Calculated properties

r2SCAN+rVV10 gives RbPbIrCl6 [P-31c, #163] a field gradient Vzz (Ir) of 1.47 ×10²¹ V/m², a field gradient's asymmetry (Ir) of 0.00, a quadrupole coupling size (Ir) of 29.0 MHz and a highest NQR line (Ir) of 14.5 MHz.
r2SCAN+U gives SmVO3 [P21/c, #14] an elastic constant (C46) of 0.7 GPa.
r²SCAN gives KO2 [Immm, #71] a field gradient Vzz (K) of 0.86 ×10²¹ V/m², a field gradient's asymmetry (K) of 0.29, a quadrupole coupling size (K) of 1.25 MHz, a highest NQR line (K) of 0.636 MHz, a field gradient Vzz (O) of -23.7 ×10²¹ V/m² and a field gradient's asymmetry (O) of 0.90.
r²SCAN gives an a-Ti0.9Ba0.1O1.9/GaN stack (remark: a learned potential made the glass) an insulator density of 3.481 g/cm³ and an insulator's optical permittivity of 4.180.
r2SCAN + spin-orbit coupling gives C8H6CdCl2N4 [Cmcm, #63] a undoped conductivity over relaxation time (a, 900 K) of 7.7e-06 ×10¹⁸ per Ω m s, a undoped conductivity over relaxation time (b, 900 K) of 2.6e-06 ×10¹⁸ per Ω m s and a undoped conductivity over relaxation time (c, 900 K) of 2.7e-05 ×10¹⁸ per Ω m s.
r²SCAN predicts that Sr3PtZn2 [Pnma, #62] has a field gradient Vzz (Pt) of 14.5 ×10²¹ V/m² and a field gradient's asymmetry (Pt) of 0.21.
r²SCAN predicts that La2Y2Au3 [I213, #199] has a field gradient Vzz (Au) of 21.8 ×10²¹ V/m², a field gradient's asymmetry (Au) of 0.11, a quadrupole coupling size (Au) of 288 MHz and a highest NQR line (Au) of 144 MHz.
r2SCAN + spin-orbit coupling gives electrons in CdS [P63mc, #186] a Seebeck coefficient at 300 K (doping 1e+20 per cm³) of -26 μV/K.
r²SCAN predicts that BaHfPt [P4/nmm] has a field gradient Vzz (Hf) of 18.7 ×10²¹ V/m².
r2SCAN + spin-orbit coupling predicts that ScCo2P2 [I4/mmm, #139] has an orbital moments (spins along c, Sc) of 0.006 μB, an orbital moments (spins along c, Co) of 0.026 μB, an orbital moments (spins along a, Sc) of 0.009 μB and an orbital moments (spins along a, Co) of 0.013 μB.
r2SCAN+rVV10 gives NbIrSe4 [Cm, #8] a field gradient Vzz (Ir) of 11.4 ×10²¹ V/m², a field gradient's asymmetry (Ir) of 0.44, a quadrupole coupling size (Ir) of 224 MHz and a highest NQR line (Ir) of 116 MHz.
r²SCAN predicts that the 193Ir Mössbauer spectrum of Rh6IrCu [P4/mmm] has a quadrupole splitting (Ir) of -0.19 mm/s, a field gradient Vzz (Ir) of -1.26 ×10²¹ V/m² and a field gradient's asymmetry (Ir) of 0.00.
HSE06 + spin-orbit coupling predicts that an InxAl1−xN (x = 0.1875)/In0.0625Al0.1875Ga0.75N heterostructure, (0001) orientation, at the in-plane lattice constant of GaN (remark: this method failed a lab check: barrier for holes) has a hole barrier from the first layer into the second of -0.308 eV.
r²SCAN predicts that Pr3Si6N11 [P4bm] has a powder d of 3.83 pm/V, a largest d with pump and harmonic polarised alike of 4.14 pm/V and a Miller ratio of 0.054 pm/V.
r2SCAN + spin-orbit coupling gives Sc3MnFe8 [R3m, #160] an orbital moments (spins along c, Mn) of 0.003 μB and an orbital moments (spins along a, Mn) of 0.003 μB.
r2SCAN with HSE06 band edges gives Nb on Zr's site in Hf3ZrO8 [I-42m] (in the growth that favours it most) a formation energy with Fermi level at valence band top (charge +1) of -3.70 eV, a formation energy with Fermi level at valence band top (charge 0) of 0.47 eV and a formation energy with Fermi level at valence band top (charge -1) of 5.05 eV.